First-principles data

Task: estimate the the study of a defect (r²SCAN, against HSE06's band edges) result for substitutional Mg (MgB) in B (#58).
Answer: defect formation energy E_f (E_F at midgap, most favorable chemical potentials) 4.01 eV

Task: estimate the the study of a defect (r²SCAN, against HSE06's band edges) result for substitutional Zn on the Bi site (ZnBi) in orthorhombic Bi₂SiO₅ (#36).
Answer: defect formation energy E_f (E_F at midgap, most favorable chemical potentials) 1.34 eV

Task: estimate the the study of a defect (r²SCAN, against HSE06's band edges) result for V on Ti's site in ZnTiN2 (Pna21).
Answer: defect formation energy E_f (E_F at midgap, most favorable chemical potentials) 0.02 eV

Task: estimate the the study of a defect (r²SCAN, against HSE06's band edges, with one trapped carrier's self-interaction removed) result for Na at an interstitial site (Naᵢ) in Mg₂GeSiN₄ (#31).
Answer: defect formation energy E_f (E_F at midgap, most favorable chemical potentials) 3.20 eV and midgap interstitial formation energy E_form relative to the elemental phase 2.80 eV

Q: What does the study of a defect (r²SCAN+rVV10, against HSE06's band edges) give for substitutional Li on the Mg site (LiMg) in MgGeSb₂ (#122)?
A: The defect formation energy E_f (E_F at midgap, most favorable chemical potentials) is 0.51 eV.

Task: estimate the the study of a defect (r²SCAN, against HSE06's band edges) result for P at an interstitial site (Pᵢ) in Zn₂SiO₄ phase II.
Answer: defect formation energy E_f (E_F at midgap, most favorable chemical potentials) 3.78 eV and midgap interstitial formation energy E_form relative to the elemental phase 3.15 eV

Q: What does the study of a defect (r²SCAN+rVV10, against HSE06's band edges, with one trapped carrier's self-interaction removed) give for substitutional Tl on the Cd site (TlCd) in Cd₇ZnTe₈ (#216)?
A: The defect formation energy E_f (E_F at midgap, most favorable chemical potentials) is 0.58 eV and the defect formation energy E_f (most stable site, E_F at mid-gap, growth conditions favoring the defect) is 0.55 eV.

Q: What does the study of a defect (r²SCAN, against HSE06's band edges) give for Cr on Si's site in Be2Si2AsP3 (C2)?
A: The defect formation energy E_f (E_F at midgap, most favorable chemical potentials) is 1.40 eV and the defect formation energy E_f (most stable site, E_F at mid-gap, growth conditions favoring the defect) is 1.40 eV.

Q: What does the study of a defect (r²SCAN, against HSE06's band edges) give for interstitial Zn in Ag3SbS4 (Pmn21)?
A: The defect formation energy E_f (E_F at midgap, most favorable chemical potentials) is 1.76 eV and the midgap interstitial formation energy E_form relative to the elemental phase is -0.20 eV.

Task: estimate the the study of a defect (r²SCAN, against HSE06's band edges) result for interstitial Cd in zinc-blende CdSe (F-43m).
Answer: defect formation energy E_f (E_F at midgap, most favorable chemical potentials) 0.27 eV and midgap interstitial formation energy E_form relative to the elemental phase 0.27 eV

Task: estimate the the study of a defect (r²SCAN, against HSE06's band edges) result for substitutional As on the Ge site (AsGe) in orthorhombic inverse perovskite Ca₃GeO (#62).
Answer: defect formation energy E_f (E_F at midgap, most favorable chemical potentials) 0.29 eV and defect formation energy E_f (most stable site, E_F at mid-gap, growth conditions favoring the defect) 0.29 eV

Q: What does the study of a defect (r²SCAN, against HSE06's band edges) give for interstitial Ag in orthorhombic YF3 (Pnma)?
A: The defect formation energy E_f (E_F at midgap, most favorable chemical potentials) is 4.48 eV and the midgap interstitial formation energy E_form relative to the elemental phase is 4.48 eV.

Task: estimate the the study of a defect (r²SCAN+rVV10, against HSE06's band edges) result for interstitial S in In3GaSb4 (P-43m).
Answer: defect formation energy E_f (E_F at midgap, most favorable chemical potentials) 1.76 eV and midgap interstitial formation energy E_form relative to the elemental phase 0.63 eV

Task: estimate the the study of a defect (r²SCAN, against HSE06's band edges) result for Li at an interstitial site (Liᵢ) in WO₃ (#14).
Answer: defect formation energy E_f (E_F at midgap, most favorable chemical potentials) -1.15 eV and midgap interstitial formation energy E_form relative to the elemental phase -3.87 eV

Q: What does the study of a defect (r²SCAN+rVV10, against HSE06's band edges) give for Pd on Ag's site in YAg3P2S8 (C2/c)?
A: The defect formation energy E_f (E_F at midgap, most favorable chemical potentials) is 0.88 eV.

Q: What does the study of a defect (r²SCAN, against HSE06's band edges, with one trapped carrier's self-interaction removed) give for B on Si's site in SrSiO3 (Pm-3m)?
A: The defect formation energy E_f (E_F at midgap, most favorable chemical potentials) is 1.27 eV.

Task: estimate the the study of a defect (r²SCAN, against HSE06's band edges) result for a Si antisite on the Zn site (SiZn) in chalcopyrite ZnSiAs₂ (#122).
Answer: defect formation energy E_f (E_F at midgap, most favorable chemical potentials) 1.66 eV

Task: estimate the the study of a defect (r²SCAN+rVV10, against HSE06's band edges, with one trapped carrier's self-interaction removed) result for substitutional Na on the Cd site (NaCd) in MgCdTe₂ (#115).
Answer: defect formation energy E_f (E_F at midgap, most favorable chemical potentials) 0.49 eV

Q: What does the study of a defect (r²SCAN, against HSE06's band edges) give for substitutional Mn on the Si site (MnSi) in orthorhombic BaSiO₃?
A: The defect formation energy E_f (E_F at midgap, most favorable chemical potentials) is 1.50 eV.

Q: What does the study of a defect (r²SCAN, against HSE06's band edges) give for interstitial Na in Bi7Ta3O18 (P1)?
A: The defect formation energy E_f (E_F at midgap, most favorable chemical potentials) is 0.88 eV and the midgap interstitial formation energy E_form relative to the elemental phase is -1.17 eV.

Task: estimate the the study of a defect (r²SCAN, against HSE06's band edges) result for substitutional Bi on the Se site (BiSe) in Cu₃PSe₂S₂ (#31).
Answer: defect formation energy E_f (E_F at midgap, most favorable chemical potentials) 2.29 eV

Task: estimate the the study of a defect (r²SCAN, against HSE06's band edges) result for S at an interstitial site (Sᵢ) in GaAlAsP (#160).
Answer: defect formation energy E_f (E_F at midgap, most favorable chemical potentials) 3.10 eV and midgap interstitial formation energy E_form relative to the elemental phase 1.92 eV

Task: estimate the the study of a defect (r²SCAN, against HSE06's band edges) result for Zn at an interstitial site (Znᵢ) in La₄Ga₆O₁₅ (#46).
Answer: defect formation energy E_f (E_F at midgap, most favorable chemical potentials) 0.31 eV and midgap interstitial formation energy E_form relative to the elemental phase 0.06 eV

Task: estimate the the study of a defect (r²SCAN, against HSE06's band edges) result for Cu on Be's site in MgBeSn2P4 (I-4).
Answer: defect formation energy E_f (E_F at midgap, most favorable chemical potentials) 0.35 eV and defect formation energy E_f (most stable site, E_F at mid-gap, growth conditions favoring the defect) 0.35 eV